DFT results

According to r2SCAN+rVV10//rev-vdW-DF2, the dissociation of adsorbed CH₂CHCHCHO into adsorbed CH₂CHCHCO and H on Rh(211) (remark: not checked against measurements; the slab's lower magnetic state isn't used) has a reaction energy (each species adsorbed separately) of 0.03 eV.

According to optB88-vdW//rev-vdW-DF2, the reaction Ti(N(CH3)2)3(Cp)* → Ti(N(CH3)2)3* + (Cp)* on Al-terminated Al3Ti(110) (remark: this method puts whole depositions too far uphill) has a reaction energy (each species adsorbed separately) of -0.84 eV.

According to r2SCAN+rVV10//rev-vdW-DF2, the surface reaction CH₃C(CH₃)NH(a) → CH₃C(CH₃)N(a) + H(a) on the Si termination of hexagonal MoSi₂(10-11) (remark: not checked against measurements) has a reaction energy (each species adsorbed separately) of -0.20 eV.

At the rev-vdW-DF2//r2SCAN+rVV10 level, the reaction O-H* + Ru(EtCp)2 → O-Ru(EtCp)* + EtCpH (Ru(EtCp)2 = bis(ethylcyclopentadienyl)ruthenium) at a full inhibitor layer of benzoic acid (bound by PhCOOH + OH* → C7H5O2* + H2O; 0.7 per nm²) on SiOCH model surface of methylated a-SiO₂ (2.8 Si-CH₃/nm², 1.4 OH/nm²) (supercell area of 1.45 nm²) (remark: not checked against measurements; one patch of a glass that a learned potential made; the slab may have a lower form) shows a reaction energy (from the separated reactants to the adsorbed products) of 1.00 eV.

At the rev-vdW-DF2 level, CH₂CH(a) → CH₂C(a) + H(a) on the Al-terminated (001) face of θ-CuAl₂ (remark: not checked against measurements) shows a reaction energy (each species adsorbed separately) of 0.88 eV.

According to r2SCAN+rVV10//rev-vdW-DF2, the dissociation step *CH₂C(C)CC(CH)CH → *CH₂C(C)CCCH + *CH on the (10-15) facet of Ru (remark: not checked against measurements) has a reaction energy (each species adsorbed separately) of -1.08 eV.

At the RPBE//r2SCAN+rVV10 level, the etch step *WBr3 + *Br → WBr4(g) (the W is an adatom, and takes Br from the terrace) on W(110) with 3.5×10¹⁴ Br/cm² on its terrace (cell area 1.13 nm²) (remark: not checked against measurements; the initial surface has a lower form; the open-shell product is less sure) shows a reaction energy (to the separated products) of 3.96 eV.

At the ωB97M-V//r2SCAN+rVV10 level, the reaction SiH3Me → SiH2Me* + H* (opening one of the surface's Si-Si bonds; SiH3Me = methylsilane) on Si(100)-(2×1), with one H on each dimer atom (1.18 nm² cell) (remark: not checked against measurements) shows a reaction energy (from the separated reactants to the adsorbed products) of -0.32 eV.

At the rev-vdW-DF2 level, the reaction cyclo[CH(SiH3)CHCHCHCH]* → cyclo[CH(SiH2)CHCHCHCH]* + H* on Si/Ti-terminated C54-TiSi2(131) (axes a < b < c) (remark: not checked against measurements; an adsorbate has partly split) shows a reaction energy (each species adsorbed separately) of -0.08 eV.

According to r2SCAN+rVV10//rev-vdW-DF2, *AlCl₂F → *AlCl₂ + *F on the Al/Ni-terminated NiAl(110) facet (remark: this method puts whole depositions too far uphill) has a reaction energy (each species adsorbed separately) of 0.73 eV.

At the HSE06-D3(BJ)//r2SCAN+rVV10 level, the reaction O-H* + HfCp2Cl2 → O-Hf(C5H5)Cl2* + CpH (with further changes of bonds; HfCp2Cl2 = dichlorobis(cyclopentadienyl)hafnium) on amorphous TiO₂ film surface with an areal OH density of 4.1/nm² (supercell area of 1.46 nm²) (remark: not checked against measurements; one patch of a glass that a learned potential made; other bonds change too) shows a reaction energy (from the separated reactants to the separated products) of -1.22 eV and a desorption energy of the gaseous product of 0.04 eV.

According to r2SCAN+rVV10//rev-vdW-DF2, *CH₃CCHC(CH₃)O → *CH₃CCHCCH₃ + *O on the Al/Ir-terminated IrAl(110) facet (remark: not checked against measurements) has a reaction energy (each species adsorbed separately) of -0.55 eV.

According to rev-vdW-DF2//r2SCAN+rVV10, the reaction Cl* + H* → HCl(g) (recombinative desorption) at the two atoms of one dimer (Si-Cl and Ge-H) on otherwise clean pseudomorphic Si₀.₅Ge₀.₅(001)-2×1 on Si (−2.0% in-plane strain) (surface supercell of 2.36 nm²) (remark: not checked against measurements; one random arrangement of the alloy) has a reaction energy (to the separated products) of 2.15 eV, a reaction energy (to the adsorbed products, before desorption) of 2.01 eV and a desorption energy of the gaseous product of 0.14 eV.

At the optB88-vdW//rev-vdW-DF2 level, SiCl₃F(ads) → SiCl₃(ads) + F(ads) on Si-terminated CoSi₂(111) (remark: not checked against measurements) shows a reaction energy (each species adsorbed separately) of -0.45 eV.

According to r2SCAN+rVV10//rev-vdW-DF2, the dissociation of adsorbed NH₂N into adsorbed NH₂ and N on Ir(211) (remark: not checked against measurements) has a reaction energy (each species adsorbed separately) of -1.74 eV.

At the rev-vdW-DF2//r2SCAN+rVV10 level, the reaction HfCl4 → HfCl3* + Cl* on clean molybdenum (110) surface (supercell area of 1.12 nm²) (remark: not checked against measurements; the product is barely a minimum) shows a reaction energy (from the separated reactants to the adsorbed products) of -2.85 eV.

According to rev-vdW-DF2//r2SCAN+rVV10, the reaction [CH3O3S]* + MoCl5 → Cl* + [CH3O3S]MoCl4 at a full inhibitor layer of methanesulfonic acid (bound by MeSO3H + OH* → CH3SO3* + H2O; 3.6 per nm²) on amorphous Al₂O₃ film surface with an areal OH density of 7.2/nm² (supercell area of 1.11 nm²) (remark: not checked against measurements; in the adsorbed product the ligand only bridges to the surface; one patch of a glass that a learned potential made; the slab has a lower form) has a reaction energy (from the separated reactants to the adsorbed products) of -0.48 eV.

At the rev-vdW-DF2 level, the reaction of Al(CH₃CH(CH₂)CH₃)3* with Ta(CH₃)₃Cl₂* to form Al(CH₃CH(CH₂)CH₃)3Cl* and Ta(CH₃)₃Cl* on Al-terminated Al₃Ta(110) (remark: this method puts whole depositions too far uphill; an adsorbed state has a lower form, perhaps behind a barrier) shows a reaction energy (each species adsorbed separately) of -1.96 eV.

According to rev-vdW-DF2//r2SCAN+rVV10, the reaction [C2F3O2]* + HfCp(NMe2)3 → NMe2* + [C2F3O2]Hf(C5H5)(NMe2)2* (HfCp(NMe2)3 = (cyclopentadienyl)tris(dimethylamido)hafnium) at a full inhibitor layer of CF3COOH (bound by CF3COOH → C2O2F3* + ½ H2; 6.1 per nm²), less one molecule per cell, on clean copper (111) surface (supercell area of 1.48 nm²) (remark: not checked against measurements) has a reaction energy (from the separated reactants to the adsorbed products) of -1.05 eV.

According to rev-vdW-DF2//r2SCAN+rVV10, the etch step (*N)2(*NH)Si(NH2) + HI(g) → (*N)2(*NH)SiI + NH3(g) (HI replacing NH2) on β-Si₃N₄(0001) with surface densities of 6.0 NH₂/nm² and 6.0 NH/nm² (cell area 1.50 nm²) (remark: not checked against measurements) has a reaction energy (from the separated reactants to the separated products) of -0.29 eV, a reaction energy (from the separated reactants to the adsorbed products, before desorption) of -0.54 eV and a desorption energy of the gaseous product of 0.26 eV.

According to r2SCAN+rVV10//rev-vdW-DF2, the reaction SiHCl3* → SiHCl2* + Cl* on Ru/Si-terminated CsCl-type RuSi(110) (remark: not checked against measurements) has a reaction energy (each species adsorbed separately) of -1.02 eV.

At the optB88-vdW//rev-vdW-DF2 level, the reaction H2O* + I* → HI* + OH* on Si-terminated Mo3Si(110) (remark: not checked against measurements) shows a reaction energy (each species adsorbed separately) of 0.67 eV.

According to RPBE//rev-vdW-DF2, *Ti(NH₂)Br₃ → *Ti(NH)Br₃ + *H on the N/Ti-terminated TiN(100) facet (remark: this method puts whole depositions too far uphill) has a reaction energy (each species adsorbed separately) of 0.76 eV.

According to RPBE//r2SCAN+rVV10, the etch step *Hf + *OH + HF(g) + NH3(g) → *Hf-F + H2O(g) + NH3(g) (HF turning OH into H2O, with NH3 as the proton's relay) on hydroxylated m-HfO₂(-111) with 2.3 terminal and 2.3 bridging OH plus 2.3 H₂O per nm² (cell area 1.31 nm²) (remark: not checked against measurements; the product is barely a minimum) has a reaction energy (from the separated reactants to the adsorbed products, before desorption) of -1.08 eV.

According to rev-vdW-DF2, the reaction Ni(CH3N(CH3)CHCH(CH3)O)(dmap)* → Ni(dmap)* + CH3N(CH3)CHCH(CH3)O* on Ni/Si-terminated NiSi(111) (dmap: 1-dimethylamino-2-propoxide) (remark: this method puts whole depositions too far uphill) has a reaction energy (each species adsorbed separately) of -1.82 eV.

According to rev-vdW-DF2, the surface step Rh(CH₃)(CO)₂* + H* → Rh(CO)₂* + CH₄* on the Al/Rh-terminated (110) face of RhAl (remark: this method puts whole depositions too far uphill) has a reaction energy (each species adsorbed separately) of -0.54 eV.

According to rev-vdW-DF2, the reaction SiN(C(CH3)(NCH(CH3)2))(CH(CH3)2)* → iPr-amd* + Si* on Co(0001) (iPr-amd: N,N'-diisopropylacetamidinate) (remark: not checked against measurements) has a reaction energy (each species adsorbed separately) of 0.10 eV.

According to HSE06-D3(BJ)//r2SCAN+rVV10, the reaction C4H9S* + H2O → BuSH + OH* at a full inhibitor layer of butanethiol (bound by BuSH + OH* → C4H9S* + H2O; 4.1 per nm²) on amorphous WO3 with 4.1 OH per nm² (a model of tungsten's native oxide) (1.46 nm² cell) (remark: r2SCAN+rVV10 missed its lab check on layers' densities and losses; one patch of a glass that a learned potential made) has a reaction energy (from the separated reactants to the adsorbed products) of -0.35 eV, a reaction energy (from the separated reactants to the separated products) of 0.11 eV and a desorption energy of the gaseous product of 0.46 eV.

At the HSE06-D3(BJ)//r2SCAN+rVV10 level, the reaction Ru(acac)2(CO)2 → Ru(acac)(CO)2* + acac* (Ru(acac)2(CO)2 = bis(acetylacetonato)dicarbonylruthenium) on amorphous Ta2O5 with 4.7 OH per nm² (1.27 nm² cell) (remark: not checked against measurements; one patch of a glass that a learned potential made; the slab has a lower form) shows a reaction energy (from the separated reactants to the adsorbed products, with the surface annealed) of -0.52 eV.

At the optB88-vdW//rev-vdW-DF2 level, the reaction CCCCC* → CCC* + C2* on Si-terminated PtSi(011) (axes b < a < c) (remark: not checked against measurements; the surface itself rearranges) shows a reaction energy (each species adsorbed separately) of 1.38 eV.

At the rev-vdW-DF2 level, the reaction Ta(NH2)* → Ta* + NH2* on N-terminated ε-TaN(10-11) (remark: this method puts whole depositions too far uphill) shows a reaction energy (each species adsorbed separately) of 0.20 eV.